Simulation summary

## TiTaCu2Ge4 (P4mm)
r²SCAN+D3(BJ)-ATM+SOC results
density of states within about 0.4 eV of the Fermi energy: 0.230 states/eV per atom